DFT results

Q: What does evGW0@PBEsol give for PdO2F2 [P-1]?
A: The calculated Eg is 2.81 eV.

Task: estimate the mBEEF result for trigonal Ga2 Mn2 Si1 [P-3m1] (spins ferromagnetic).
Answer: net spin moment 0.91 Bohr magnetons per atom

Task: estimate the PET-OMat-S (machine-learned potential) result for cubic In2 Rh1 [Fm-3m].
Answer: polycrystalline longitudinal sound velocity 3.910 km/s, transverse sound velocity vt of the polycrystalline aggregate 1.837 km/s and Debye temperature from elastic constants 220.3 K

Task: estimate the TM result for Sr6Al2O [Fm-3m].
Answer: ΔEf -0.61 eV atom⁻¹

Task: estimate the r2SCAN-L result for trigonal Al1 Ni4 Ti2 Zn1 [P-3m1].
Answer: ΔEf -0.44 eV atom⁻¹

Task: estimate the HISS result for rhombohedral C1 Hf6 Sb1 [R-3].
Answer: V/N 20.1 Å3/atom

Q: What does AM05 give for trigonal Mg3 S4 Te2 Zn3 [P3m1]?
A: The ΔEf is -0.80 eV atom⁻¹.

Q: What does r²SCAN give for trigonal Al3 As6 Ga2 In1 [P3m1]?
A: The ΔEf is -0.51 eV atom⁻¹.

Q: What does EAM (force field) give for orthorhombic Co10 Fe1 Ni1 [Pmm2] (at 15 GPa)?
A: The V/N is 10.4 Å3/atom.

Q: What does BLYP give for Pt2Co3 [P-3m1]?
A: The D(E) averaged from about 0.2 eV below to about 0.2 eV above EF is 1.681 states/eV per atom, the degree of spin polarisation around EF is -87.21 % and the largest atomic spin magnetic moment is 1.949 μB.

Task: estimate the rSCAN result for orthorhombic Pd1 Se1 Te1 [Pmn2_1] (remark: doubtful: it includes the strain energy of another functional's geometry).
Answer: ΔEf -0.28 eV atom⁻¹

Task: estimate the rVV10 result for trigonal Cl1 H2 I3 Lu1 Sc1 [P3m1] (remark: without LO-TO splitting).
Answer: highest optical phonon frequency at Γ 1048 1/cm